DFT results

Crystal  Space group  System  Functional  Remark  Result
RuAl5  P-3m1  -  r²SCAN+SOC  -  volume per atom 15 Å³ per atom
alpha-oxygen  -  at 3 GPa  HSE06+D3  -  maximum atom-resolved spin moment 0.831 μB
MnCo2Pb  Fm-3m  -  DFT (r2SCAN)  -  crystallographic density Dx 11.25 g cm⁻³; average nearest-neighbor distance 2.631 angstrom; cell parameter a 6.076 angstrom; average Pb-site bond length (8 nearest neighbors) 2.631 angstrom
Ba3Sr3Se2Te4  C2  -  r²SCAN+D3(BJ)  doubtful  conduction-band effective mass 0.39 m_e
TaTiGe2Si2  C2/m  -  DFT (PBEsol)  without LO-TO splitting  top zone-centre optical mode 301 1/cm
LaInF6  Fm-3m  +2% (001) biaxial strain, out-of-plane dimension fixed  DFT (PBEsol)  -  calculated smallest direct gap 5.815 eV
CdIn2SiAs2P2  Fmm2  -  mBEEF  doubtful: it includes the strain energy of another functional's geometry  energy of mixing ΔE_mix (reference states: CdIn2SiAs4 and CdIn2SiP4, both in space group I-42m) 6.439 meV/atom
NbRuAl  Cmcm  -  DFT (PBEsol)  -  average DOS within approximately ±0.2 eV of the Fermi level 0.478 states/eV per atom; G_Hill 82.01 GPa; VRH-averaged elastic modulus E 217.0 GPa; intraband plasma frequency ωp (isotropic average) 3.934 eV; direction-averaged resistivity scaling figure of merit (ρ0λ) 14.80 10⁻¹⁶ Ω m²; Poisson's ratio νH in the Hill approximation 0.323
TaAu5  C2/m  at 9 GPa  HISS+SOC  -  calculated E_gap 0.0 eV
F  Cmce  at 3 GPa  TPSS  -  calculated E_gap 3.4 eV
CdZn2S3  Imm2  -  DFT (PBEsol)  -  lowest q = 0 optical phonon frequency ν_opt (minus sign if imaginary) 62.69 1/cm; mean κ_lat (T = 300 K) 14.04 W/(m K); κl,avg (300 K, no isotope scattering) 14.87 W/(m K)
PtAg3  Pm-3m  -  rSCAN  -  formation energy 0.0 eV atom⁻¹
In3AlSb4  Pm  -  hybrid DFT (HSE06)  -  calculated E_gap 0.7 eV
CdZn3GeO6  R3m  -  PBEsol0+SOC  -  calculated E_gap 2.1 eV
Y2NBr3  C2/m  -  r²SCAN+D3(BJ)-ATM  -  volume per atom 26 Å³ per atom
GaAl3BP5  R3m  -  SevenNet-l3i5 (machine-learned potential)  -  C44 37.39 GPa; Poisson's ratio νH in the Hill approximation 0.316; empirically predicted hardness HV 5.051 GPa; longitudinal sound velocity vl (polycrystalline) 6.685 km s⁻¹; transverse sound velocity vt of the polycrystalline aggregate 3.471 km s⁻¹; elastic-constant Debye temperature TD 434.0 K